TaHfW2N4 [Cm] by rSCAN (remark: doubtful: it includes the strain energy of another functional's geometry) → energy relative to the Pmm2 ordering with 44% unlike pairs -4.245 meV/atom